crystal & symmetry & system & method & result \\
\hline
Cu2O & Pn-3m & Sn substituting for Cu, 1 in 16 & DFT (r2SCAN) & length of lattice vector a 4.324 angstrom; ⟨d⟩ from the doped site to its 2 NNs 2.280 angstrom; relative variation of the volume per atom 4.599 % \\
Sc2Ni2Si & Immm & - & DFT (r2SCAN) & length of lattice vector a 3.916 angstrom; length of lattice vector b 4.972 angstrom; lattice constant c 7.836 angstrom; theoretical density 5.125 g/cm^3; mean NN distance 2.483 angstrom; smallest interatomic separation 2.341 angstrom \\
TaMnIrRh & I-4m2 & - & DFT (PBEsol) & length of lattice vector a 3.907 angstrom; lattice constant c 7.441 angstrom \\
tetragonal Pd$_{2}$PtZr & P4/mmm & substitutional Na impurity at the Zr site, 1 in 8 & DFT (r2SCAN) & length of lattice vector a 3.987 angstrom; lattice constant c 4.028 angstrom; ⟨d⟩ from the doped site to its 12 NNs 2.856 angstrom; relative variation of the volume per atom -0.371 % \\
orthorhombic HMnNiO$_{3}$ & Cmc2$_{1}$ & substitutional Au impurity at the Mn site, 1 in 4 & hybrid DFT (HSE06) & length of lattice vector a 2.886 angstrom; length of lattice vector b 14.70 angstrom; lattice constant c 5.340 angstrom; ⟨d⟩ from the doped site to its 5 NNs 2.146 angstrom; relative variation of the volume per atom 2.822 % \\
triclinic ZrMn$_{2}$Se$_{4}$ & P$\bar{1}$ & - & DFT (r2SCAN) & length of lattice vector a 3.857 angstrom; length of lattice vector b 6.718 angstrom; lattice constant c 7.146 angstrom; theoretical density 5.394 g/cm^3; mean NN distance 2.628 angstrom; mean Zr–neighbor distance (6 nearest neighbors) 2.703 angstrom \\
rhombohedral WVNb$_{2}$C$_{3}$ & R3m & - & DFT (r2SCAN) & length of lattice vector a 3.089 angstrom; lattice constant c 29.53 angstrom \\
cubic IrCr$_{4}$Mo & F$\bar{4}$3m & substitutional Ag impurity at the Ir site, 1 in 4 & DFT (PBEsol) & length of lattice vector a 6.676 angstrom; ⟨d⟩ from the doped site to its 16 NNs 2.811 angstrom; relative variation of the volume per atom 0.848 % \\